Computed values

| compound | method | remark | result |
|---|---|---|---|
| COH* → CO* + H* on the Si-terminated NiSi2(111) surface | harmonic transition-state theory on optB88-vdW//rev-vdW-DF2 | the same calculation in rev-vdW-DF2 missed its lab check on barriers | log₁₀ of the forward rate constant kf (s⁻¹) at 200 °C 8.8; log₁₀ of the forward rate constant kf (s⁻¹) at 300 °C 9.5; log₁₀ of the forward rate constant kf (s⁻¹) at 400 °C 10.0; log10 of the reverse rate constant in s⁻¹ at 300 °C, per site at unit coverages 1.2 |
| CH2CH2I* + O* → CH2ICH* + OH* step on the (110) surface of Mo | harmonic transition-state theory on rev-vdW-DF2 | this method missed its lab check on barriers; only an estimate, as no saddle converged; a reactant or product has no intact minimum | log10 of the forward reaction rate per site in s⁻¹ at unit coverages and 200 °C 6.5; log10 of the forward reaction rate per site in s⁻¹ at unit coverages and 300 °C 7.5; log10 of the forward reaction rate per site in s⁻¹ at unit coverages and 400 °C 8.2 |
| the reaction CH3NCH* → CH2NCH* + H* on Ni/Si-terminated NiSi(010) (axes b < a < c) | harmonic transition-state theory on r2SCAN+rVV10//rev-vdW-DF2 | the same calculation in rev-vdW-DF2 missed its lab check on barriers | log₁₀ of the forward rate constant kf (s⁻¹) at 200 °C 6.1; log₁₀ of the forward rate constant kf (s⁻¹) at 300 °C 7.1; log₁₀ of the forward rate constant kf (s⁻¹) at 400 °C 7.9; log10 of the reverse rate constant in s⁻¹ at 300 °C, per site at unit coverages 6.3 |
| the reaction CH3CH(CH3)O* + NH3* → CH3CH(CH3)OH* + NH2* on N/Ti-terminated TiN(100) | harmonic transition-state theory on r2SCAN+rVV10//rev-vdW-DF2 | the same calculation in rev-vdW-DF2 missed its lab check on barriers; the saddle has no imaginary mode on a rigid slab | log10 of the forward reaction rate per site in s⁻¹ at unit coverages and 200 °C 2.3; log10 of the forward reaction rate per site in s⁻¹ at unit coverages and 300 °C 4.2; log10 of the forward reaction rate per site in s⁻¹ at unit coverages and 400 °C 5.6 |
| reaction cyclo[CCCHCHCH]* → CCHCHCHC* on Si/Ti-terminated C54-TiSi2(131) (axes a < b < c) | harmonic transition-state theory on r2SCAN+rVV10//rev-vdW-DF2 | the same calculation in rev-vdW-DF2 missed its lab check on barriers | log₁₀ of the forward rate constant kf (s⁻¹) at 200 °C -3.4; log₁₀ of the forward rate constant kf (s⁻¹) at 300 °C -0.4; log₁₀ of the forward rate constant kf (s⁻¹) at 400 °C 1.7; base-10 logarithm of the reverse reaction rate constant in s⁻¹ at 300 °C 3.1 |
| the reaction SiH2OH* → SiH2* + OH* on Si-terminated Mo3Si(110) | harmonic transition-state theory on r2SCAN+rVV10//rev-vdW-DF2 | the same calculation in rev-vdW-DF2 missed its lab check on barriers | log₁₀ of the forward rate constant kf (s⁻¹) at 200 °C 8.6; log₁₀ of the forward rate constant kf (s⁻¹) at 300 °C 9.3; log₁₀ of the forward rate constant kf (s⁻¹) at 400 °C 9.7; log10 of the reverse rate constant in s⁻¹ at 300 °C, per site at unit coverages 11.0 |
| loss of one H atom from adsorbed CH3CH2O to the Rh(111) surface, leaving CH3CHO* and H* | harmonic transition-state theory on r2SCAN+rVV10//rev-vdW-DF2 | the same calculation in rev-vdW-DF2 missed its lab check on barriers; the slab's lower magnetic state isn't used | log₁₀ of the forward rate constant kf (s⁻¹) at 200 °C 8.2; log₁₀ of the forward rate constant kf (s⁻¹) at 300 °C 9.0; log₁₀ of the forward rate constant kf (s⁻¹) at 400 °C 9.6; log10 of the reverse rate constant in s⁻¹ at 300 °C, per site at unit coverages 6.3 |
| dissociation of adsorbed Al(CH3CH(CH2)CH3)2Cl into adsorbed Al(CH3CH(CH2)CH3)2 and Cl on Al-terminated Al3Ti(110) | harmonic transition-state theory on r2SCAN+rVV10//rev-vdW-DF2 | the same calculation in rev-vdW-DF2 missed its lab check on barriers | log₁₀ of the forward rate constant kf (s⁻¹) at 200 °C 8.4; log₁₀ of the forward rate constant kf (s⁻¹) at 300 °C 9.2; log₁₀ of the forward rate constant kf (s⁻¹) at 400 °C 9.7; log10 of the reverse rate constant in s⁻¹ at 300 °C, per site at unit coverages 9.5; base-10 logarithm of the reactive sticking coefficient at 300 °C 0.0 |
| the reaction Nb(CH3)* → Nb* + CH3* on Si-terminated NbSi2(10-12) | harmonic transition-state theory on r2SCAN+rVV10//rev-vdW-DF2 | the same calculation in rev-vdW-DF2 missed its lab check on barriers; the saddle has no imaginary mode on a rigid slab; an earlier saddle may be higher; the saddle is mainly another motion than the bond's breaking | log₁₀ of the forward rate constant kf (s⁻¹) at 200 °C 4.5; log₁₀ of the forward rate constant kf (s⁻¹) at 300 °C 5.7; log₁₀ of the forward rate constant kf (s⁻¹) at 400 °C 6.6 |
| the reaction Al(C2H5)2F* → Al(C2H5)2* + F* on Al/Ir-terminated IrAl(110) | harmonic transition-state theory on r2SCAN+rVV10//rev-vdW-DF2 | the same calculation in rev-vdW-DF2 missed its lab check on barriers | log₁₀ of the forward rate constant kf (s⁻¹) at 200 °C 0.3; log₁₀ of the forward rate constant kf (s⁻¹) at 300 °C 2.8; log₁₀ of the forward rate constant kf (s⁻¹) at 400 °C 4.6; log10 of the reverse rate constant in s⁻¹ at 300 °C, per site at unit coverages 11.0; base-10 logarithm of the reactive sticking coefficient at 300 °C 0.0 |
| the reaction CH2OH* → CH2* + OH* on Si-terminated IrSi(011) (axes b < a < c) | harmonic transition-state theory on rev-vdW-DF2 | this method missed its lab check on barriers | log₁₀ of the forward rate constant kf (s⁻¹) at 200 °C 12.3; log₁₀ of the forward rate constant kf (s⁻¹) at 300 °C 12.4; log₁₀ of the forward rate constant kf (s⁻¹) at 400 °C 12.5; log10 of the reverse rate constant in s⁻¹ at 300 °C, per site at unit coverages -0.2 |
| the reaction CH3C(N)NCO* → CH3CN* + NCO* on Cu(111) | harmonic transition-state theory on RPBE//rev-vdW-DF2 | - | log₁₀ of the forward rate constant kf (s⁻¹) at 200 °C 7.1; log₁₀ of the forward rate constant kf (s⁻¹) at 300 °C 8.2; log₁₀ of the forward rate constant kf (s⁻¹) at 400 °C 9.0; log10 of the reverse rate constant in s⁻¹ at 300 °C, per site at unit coverages 4.2 |